First-principles data

Q: What does r²SCAN+U give for orthorhombic NbNi2BO6 in No. 62?
A: The u_rms(Ni) along a at 298 K is 0.063 Å, the rms displacement u_rms of Ni along [010] at T = 298 K is 0.062 Å, the rms displacement of Ni along c at 298 K is 0.066 Å, the u_rms(Nb) along a at 298 K is 0.053 Å, the rms displacement u_rms of Nb along [010] at T = 298 K is 0.060 Å and the rms displacement of Nb along c at 298 K is 0.054 Å.

Q: What does r²SCAN+U give for tetragonal InMnMgO4 in No. 91?
A: The specific heat cv at 298 K is 0.521 J/g·K.

Q: What does HSE06+SOC give for hole carriers in rhombohedral Bi6SeO12 in No. 148?
A: The Seebeck coefficient α for a doping density of 1e+18/cm³ at 300 K is 636 μV/K, the Seebeck coefficient α for a doping density of 1e+19/cm³ at 300 K is 438 μV/K, the Seebeck coefficient α for a doping density of 1e+20/cm³ at 300 K is 247 μV/K and the Seebeck coefficient α for a doping density of 1e+21/cm³ at 300 K is 94 μV/K.

Q: What does DFT-r2SCAN give for rhombohedral Sr6YAlB6O18 in No. 148 (at 600 K)?
A: The lattice contribution to the thermal conductivity parallel to a is 1.4 W/m·K, the κL along b is 1.4 W/m·K and the lattice thermal conductivity along the c axis is 1.6 W/m·K.

Task: estimate the DFT-r2SCAN result for sulvanite copper niobium sulfide (at 600 K).
Answer: phonon frequency at 50% of cumulative κ_lat (grain size 100 nm) 52 cm^-1 and phonon frequency at 90% of cumulative κ_lat (grain size 100 nm) 94 cm^-1

Q: What does HSE06+SOC give for n-type conduction in monoclinic Zr3O3N2 in No. 8?
A: The Seebeck coefficient α for a doping density of 1e+18/cm³ at 600 K is -662 μV/K, the Seebeck coefficient α for a doping density of 1e+19/cm³ at 600 K is -464 μV/K, the Seebeck coefficient α for a doping density of 1e+20/cm³ at 600 K is -270 μV/K and the Seebeck coefficient α for a doping density of 1e+21/cm³ at 600 K is -111 μV/K.

Task: estimate the DFT-r2SCAN result for CaAgBiF6 in P42nm (remark: has imaginary modes; without LO-TO splitting).
Answer: maximum zone-center phonon frequency (no LO-TO splitting) 485 cm^-1

Task: estimate the r²SCAN+SOC result for monoclinic TaCuO3 in No. 12 (remark: The undoped crystal's own electrons and holes change the coefficient by 10 μV/K or more up to 10¹⁸ per cm³ at 900 K, and the second set's often at heavier doping and lower temperature too. Those values hang on the gap, and on giving electrons and holes the same relaxation time. r2SCAN usually makes a gap too narrow. HSE06 gives these bands a gap of 2.84 eV; The holes are so heavy that they may hop rather than move in bands, which the calculation assumes).
Answer: S (undoped, highest-σ direction, 900 K) -854 μV/K, intrinsic thermopower along the second most conductive direction at 900 K -664 μV/K and zero-doping Seebeck coefficient at 900 K in the third most conductive principal direction 318 μV/K

Task: estimate the DFT-HSE06 result for double perovskite RuYbSr2O6.
Answer: optical dielectric constant 4.92, index of refraction 2.22, optical birefringence 0.011, reflectivity below the band gap 0.143 and electronic dipole polarizability 18.1 Å³ per formula unit

Task: estimate the r²SCAN+SOC result for holes in NdIrSi3 in I4mm (remark: The undoped crystal's own electrons and holes change the coefficient by 10 μV/K or more up to 10²¹ per cm³ at 300 K, up to 10²¹ at 600 K and up to 10²¹ at 900 K, and the second set's often at heavier doping and lower temperature too. Those values hang on the overlap, and on giving electrons and holes the same relaxation time. In the DFT code and without spin-orbit coupling, HSE06 gives these bands no gap).
Answer: Seebeck coefficient α for a doping density of 1e+18/cm³ at 300 K 2 μV/K, Seebeck coefficient α for a doping density of 1e+19/cm³ at 300 K 2 μV/K, Seebeck coefficient α for a doping density of 1e+20/cm³ at 300 K 2 μV/K and Seebeck coefficient α for a doping density of 1e+21/cm³ at 300 K 4 μV/K

Q: What does r²SCAN+U and HSE06 give for monoclinic SrFe2Se4O12 in No. 10?
A: The frequency ω of the strongest infrared-active mode is 634 cm^-1, the IR intensity of the most intense mode is 3157 km/mol, the IR intensity summed over all modes is 14935 km/mol and the highest polar LO phonon frequency is 886 cm^-1.

Task: estimate the DFT-r2SCAN result for calcium-intercalated graphite (CaC6).
Answer: one-dimensional r.m.s. amplitude of vibration of calcium atoms at 0 K 0.058 Å and one-dimensional r.m.s. amplitude of vibration of carbon atoms at 0 K 0.050 Å

Q: What does r²SCAN+SOC give for holes in Li4GeO4 in Cmcm?
A: The Seebeck coefficient α for a doping density of 1e+18/cm³ at 600 K is 840 μV/K, the Seebeck coefficient α for a doping density of 1e+19/cm³ at 600 K is 642 μV/K, the Seebeck coefficient α for a doping density of 1e+20/cm³ at 600 K is 444 μV/K and the Seebeck coefficient α for a doping density of 1e+21/cm³ at 600 K is 252 μV/K.

Q: What does r²SCAN and HSE06 give for CuMg2V2O8 in P21/c?
A: The optical dielectric constant is 3.87, the ε_ionic is 5.21, the index of refraction is 1.97, the optical birefringence is 0.100, the reflectivity below the band gap is 0.106 and the electronic dipole polarizability is 16.8 Å³ per formula unit.

Q: What does r²SCAN+rVV10 give for orthorhombic BaAsF in No. 63 (at 300 K)?
A: The median mean free path of heat-carrying phonons is 16 nm, the median group speed of heat-conducting phonon modes is 1.8 km s⁻¹ and the median relaxation time of heat-carrying phonons is 9.3 ps.

Task: estimate the r²SCAN+SOC result for hole carriers in monoclinic HgAg2GeTeSe3 in No. 8 (remark: The undoped crystal's own electrons and holes change the coefficient by 10 μV/K or more up to 10¹⁹ per cm³ at 300 K, up to 10²⁰ at 600 K and up to 10²⁰ at 900 K, and the second set's often at heavier doping and lower temperature too. Those values, of which some even have their sign reversed, hang on the gap, and on giving electrons and holes the same relaxation time. r2SCAN usually makes a gap too narrow. HSE06 gives these bands a gap of 0.35 eV).
Answer: peak τ-scaled power factor σS²/τ at 300 K under the constraint abs(S) ≥ 100 μV K⁻¹ 11 ×10¹⁰ W/(m K² s)